DFT results

Q: What does r2SCAN+D3(BJ) give for Ga$_\text{Sn}$ in C$_4$Si$_3$Sn (P$\bar{4}$3m, No. 215) (on 1 of 8 sublattice sites)?
A: The substitution energy is -0.2 eV.

Q: What does GGA-PBE give for Br$_\text{Se}$ in BaCu$_2$Se$_2$ (I4/mmm, No. 139) (on 1 of 10 sublattice sites)?
A: The mean distance from the doped site to its 4 nearest neighbours is 3.378 Å and the change in volume per atom is 4.348 %.

Task: estimate the PET-OMat-S (machine-learned potential) result for ε-Au$_3$In(100) surface (9.4 Å thick film).
Answer: surface energy 0.6 J/m2

Q: What does r2SCAN+rVV10 give for orthorhombic nickel germanide(100) surface (8.0 Å thick film)?
A: The work function is 4.8 eV.